DFT results

With rev-vdW-DF2, we obtain for the band of the symmetric Ge-Si stretch of SiH2 bonded to two Ge (one mode per cell) at the reacting site after the step SiH2(g) → SiH2* (at neighbouring atoms of two dimers in one row (bare Ge and bare Ge)) on adsorbate-free Si(001)-(2x1) (supercell cross-section 2.4 nm²) (remark: the product may have lower forms) a mean bond distance of the stretching bonds of 2.471 Å. Calculations on the gas-phase reaction AsI2 → AsI + I with a collision-limit estimate on r2SCAN-D4//PBE0-D3(BJ) (remark: not checked against measurements) yield a log10 k$_∞$ (s⁻¹), upper bound, 200 °C of -6.3, a log10 k$_∞$ (s⁻¹), upper bound, 300 °C of -2.5 and a log10 k$_∞$ (s⁻¹), upper bound, 400 °C of 0.1. With B2GP-PLYP-D3(BJ)//ωB97X-D3(BJ), we obtain for F-atom loss on electron ionization of gaseous ReOF$_2$ (products: ReOF⁺ + F + 2 e⁻) (remark: not checked against measurements) a thermochemical threshold at 0 K of 14.70 eV. With r2SCAN+rVV10 on rescaled rev-vdW-DF2 geometries, we obtain for N in place of one Si atom in the top plane of the Si-terminated hexagonal MoSi2(10-11) surface (N moves off-site on relaxation) (remark: the same calculation in rev-vdW-DF2 missed its lab check on pure metals) a substitutional impurity formation energy (μ_N set by gaseous NH$_3$ minus 3/2 H$_2$, μ_Si by bulk solid Si) of 0.99 eV and a segregation energy relative to the equivalent site 4.5 Å below the surface (negative if this site is favored) of -2.95 eV. With r2SCAN+SOC + Boltzmann transport with a constant mean free path, we obtain for SrNi$_2$Ge$_2$ (I4/mmm) (r2SCAN-relaxed structure) (remark: not checked against measurements) an orbital magnetoresistance with the field perpendicular to the current (three-axis average, field × mean free path = 100 T nm) of 1.2 %, an orbital magnetoresistance with the field perpendicular to the current (three-axis average, field × mean free path = 1000 T nm) of 32 %, an orbital magnetoresistance with field parallel to current (average of three axes, B times mean free path = 100 T nm) of 0.65 % and an orbital magnetoresistance with field parallel to current (average of three axes, B times mean free path = 1000 T nm) of 14 %. Calculations on one Cl2 molecule in borophosphosilicate glass (Si$_{28}$B$_6$P$_4$O$_{75}$, B:P:Si = 3:2:14) (at one cell's bottleneck, in a ring of 7 Si, 3 B, 1 P and 11 O atoms, centred 1.73 Å from the nearest atom of the undisturbed glass, closest contact Cl to B 2.62 Å) with r2SCAN on r2SCAN+rVV10 geometries (remark: not checked against measurements; the glass is a bond-switching model; bonds of the glass change) yield an energy barrier for permeation from the gas phase to the highest saddle point on the most favourable path through the glass of 2.09 eV and a percolation barrier for diffusion through the glass, measured from the deepest site of 2.10 eV. With harmonic transition-state theory on RPBE//rev-vdW-DF2, we obtain for the reaction Ru(PhEt)(chd)* → Ru(cyclo[C(CHCH3)CHCHCHCHCH])(chd)* + H* on Ru(0001) precovered with 5.0 O per nm² (1.59 nm² cell, PhEt: ethylbenzene, chd: 1,3-cyclohexadiene) (remark: any barrier to entering the layer is left out; may be too fast, as any rise to the separated fragments isn't counted) a log10 of the probability of reaction per impinging gas molecule at 300 °C, provided the layer does not block it of -15.5. Calculations on an In atom (bonded to 6 O at 2.10 to 2.25 Å) in amorphous In-Ga-Zn-O (In:Ga:Zn = 5:1:6) (pristine, quenched model 1) with LAK on r2SCAN geometries (remark: such values missed their lab check, which had only other elements; a learned potential made the glass) yield a ¹¹⁵In quadrupolar coupling constant C_Q of 86 MHz. Calculations on gaseous Y(SH)3 (name: tris(sulfanyl)yttrium) with ωB97M-V//ωB97X-D3(BJ) (remark: not checked against measurements) yield an ionization energy without geometry relaxation of 9.83 eV, an adiabatic IE of 8.81 eV, a vertical electron affinity (VEA) of 1.02 eV, an adiabatic electron affinity of 1.25 eV and a vertical photodetachment energy of the anion of 1.57 eV. With scalar-relativistic LDA, we obtain for the isolated neutral N–Lu diatomic system (lowest-energy state found, separate α and β spatial orbitals) (remark: unlike r2SCAN's) a net unpaired electron count at an internuclear distance of 0.7 Å of 0.00, a net unpaired electron count at an internuclear distance of 1.3 Å of 0.00 and a net unpaired electron count at an internuclear distance of 1.4 Å of 0.00. With LDA, we obtain for scandium-doped wurtzite GaN (8.33% of cation sites) ((0001) epitaxial film, biaxial strain of -1%, alloy modelled by one Ga$_{44}$Sc$_4$N$_{48}$ SQS, spatially uniform P reversal passing through hexagonal BN-like layers) a spontaneous polarization P$_s$ (half the switched charge along c) of 137.1 μC/cm2. Calculations on the reaction Ru(acac)2(CO)2 → Ru(acac)2(CO)* + CO (Ru(acac)2(CO)2 = bis(acetylacetonato)dicarbonylruthenium) on amorphous MoO$_3$ with 4.1 × 10¹⁴ OH/cm² (model of Mo native oxide) (simulation cell cross-section 1.46 nm²) with r2SCAN+rVV10 (remark: this method missed its lab check on barriers; from a constrained structure, not a true saddle; its electronic state is in doubt; one patch of a glass that a learned potential made) yield an activation barrier from the adsorbed state of 1.94 eV and a transition-state energy relative to the separated reactants of 0.69 eV. Calculations on CH$_2$CHCH(ads) → CHCHCH(ads) + H(ads) on Si-terminated C54-phase TiSi$_2$(111) with harmonic transition-state theory on rev-vdW-DF2 (remark: this method missed its lab check on barriers; the surface itself rearranges) yield a lg(k$_{fwd}$/s⁻¹) at 200 °C of 6.5, a lg(k$_{fwd}$/s⁻¹) at 300 °C of 7.6, a lg(k$_{fwd}$/s⁻¹) at 400 °C of 8.4 and a common logarithm of the rate constant of the back reaction in s⁻¹ per site, at 300 °C and unit coverages of 6.5. Calculations on a vacancy of O at the 180° domain wall on (010) in polar orthorhombic (Pca21) HfO2 (with the tetragonal pattern kept and the polar layers in register, at -1% biaxial strain across the polar axis, charge +2, defect at (0.25, 0.25, 0.25) of the non-polar parent's cell, 4-fold O site, one defect per 53 Å² of wall) with r2SCAN+rVV10 (remark: not checked against measurements; the wall slides freely from some places; the wall is held partway through a step, so it depends on the defects' spacing; uncorrected for its images' field, which can attract the wall) yield a binding energy of the defect to the domain wall, positive for attraction of 0.891 eV. Calculations on one Ti atom on free-standing graphene with a divacancy whose 4 rim atoms are replaced by N with r2SCAN+rVV10 (remark: this method missed its lab check) yield an E$_b$ at the lowest-energy site, relative to the free atom (positive = bound) of 8.24 eV, a relative energy of the permeation transition state (reference: isolated atom) of -7.89 eV, an adsorption energy at the most stable site relative to bulk Ti, negative if more stable than the bulk of -3.37 eV, an E$_{TS}$ for penetration vs. bulk Ti of -3.02 eV, an energy change from an adatom on the pristine sheet to the most stable site of -6.74 eV and a saddle-point energy for permeation through the sheet, relative to an adatom on the pristine sheet of -6.39 eV. Calculations on the surface reaction CH$_3$CH(CH$_3$)CH$_3$_ads → CH$_3$CH(CH$_2$)CH$_3$_ads + H_ads on NiAl(110), Al/Ni termination with rev-vdW-DF2 (remark: not checked against measurements) yield a ΔE of reaction with adsorbates at infinite separation of 0.73 eV. Calculations on the first transition state in the aqueous cleavage of the Si-N bond of SiH3-NHSiH3 (a cluster model of hydrogen-rich nitride or polysilazane) by F⁻ (3 further explicit waters, etchant at 1 mol/L, associative path; at this point: Si-F forms) with ωB97M-V/SMD//B3LYP-D4 yield a WBI of the Si–N bond to the leaving group of 0.80, an IAO partial charge of the central Si of 0.96 e, a charge of the departing N atom in the intrinsic atomic orbital basis of -1.18 e and a Wiberg bond index of the forming Si–F bond of 0.15. With r2SCAN ΔSCF on r2SCAN+rVV10 geometries, we obtain for a Zr atom (bonded to 3 N and 5 C, and to O of the surface) of intact adsorbed ZrCp(NMe2)3 on bare amorphous InGaZnO4 (coverage 0.86 per nm²) (remark: not checked against measurements; one small patch, and a learned potential made the glass; at best metastable, as a reacted form is lower; less sure for a transition metal in a compound) a core-level Zr 3d5/2 binding-energy shift (relative to Zr bonded to 3 N and 5 C in gaseous ZrCp(NMe2)3) of 1.38 eV, an initial-state part of the Zr 3d5/2 shift (relative to Zr bonded to 3 N and 5 C in gaseous ZrCp(NMe2)3) of 2.34 eV and a final-state (screening) part of the Zr 3d5/2 shift (relative to Zr bonded to 3 N and 5 C in gaseous ZrCp(NMe2)3) of -0.96 eV. With ωB97M-V//ωB97X-D3(BJ), we obtain for gaseous IrO(OH) (name: hydroxooxoiridium) (remark: not checked against measurements; spin-contaminated) a vertical photodetachment energy of the anion of 2.35 eV. Calculations on CHC* dissociation into CH* and C* on the Al-terminated γ-TiAl(110) surface with harmonic transition-state theory on rev-vdW-DF2 (remark: this method missed its lab check on barriers) yield a lg(k$_{fwd}$/s⁻¹) at 200 °C of 4.2, a lg(k$_{fwd}$/s⁻¹) at 300 °C of 5.8, a lg(k$_{fwd}$/s⁻¹) at 400 °C of 6.9 and a common logarithm of the rate constant of the back reaction in s⁻¹ per site, at 300 °C and unit coverages of 3.9. Calculations on the reaction Ti-O + HF → Ti-F + H-O of one molecule with one Ti-O bond in amorphous TiO2 (at one 1.78 Å bond picked for a low transition state, with the attacked Ti bonded to 5 O, and the leaving O to 2 Ti at an angle of 131° to the bond) with transition-state theory on r2SCAN+rVV10 (remark: not checked against measurements; a learned potential made the glass; other bonds change too; the search is unsure in glasses with a metal; includes the molecule's move from another atom, where it may react more easily; the attacked bond doesn't fully break; no tunnelling or back reaction) yield a decadic logarithm of the rate coefficient in s⁻¹ for a molecule in the site neighbouring the bond at 400 °C of 12.2 and a decadic logarithm of the rate coefficient in s⁻¹ for a molecule in the site neighbouring the bond at 900 °C of 12.4. Calculations on an ordered monolayer of the phosphonic acid C12H27O3P (R-PO(OH)2 → RPO3H* + ½ H2, R = dodecyl) on pristine (111) facet of Ir (coverage 4.49 molecules nm⁻², 2 per surface cell) with optB88-vdW on rev-vdW-DF2 geometries (remark: this kind of calculation missed its lab check; such changes were mostly too negative; noisy by about 0.05 eV) yield a work function shift ΔΦ on coating of -2.61 eV. With r²SCAN, we obtain for a selenium-on-oxygen substitution (Se$_\text{O}$) in alpha-quartz silicon dioxide (P3$_2$21) (overall spin moment 1 μB when the defect charge is -1, 0 μB when it is -2, metastable arrangement when it is -1) (remark: one charge is never the lowest (negative U)) a total mass-weighted distortion ΔQ (-1/-2) of 4.08 amu^½ Å and a maximum atomic displacement between charge states -1 and -2 of 0.38 Å. With PBE0-D3(BJ), we obtain for the gas-phase reaction [Mg(NHMe)2]2 → 2 Mg(NHMe)2 (remark: not checked against measurements) a reaction enthalpy for dissociation at 298 K of 259.2 kJ/mol and a ΔS of reaction at T = 298 K and p = 1 bar of 194 J/(mol K).